First-principles data

We ran HSEsol on C4H9N7 in P21/m, #11 (at p = 8 GPa) and found that its calculated E_g (direct) is 5.657 eV. We ran HSE06 on Sc4PtNi2Al in R-3m, #166 (-1% (0001) biaxial strain) and found that its density of states within about 0.2 eV of the Fermi energy is 0.497 states/eV per atom, its E(ε) − E(0) is 2.163 meV atom⁻¹ and its mean biaxial stress (tension positive) is -1.986 GPa. When La2Cu2O5 in Pbam is calculated with PBEsol, the density of states within about 0.4 eV of the Fermi energy is 0.246 states/eV per atom. We ran PBEsol on HfRhPb in Pnma (+0.75% uniaxial strain along [100]) and found that its calculated bandgap energy is 0.00 eV.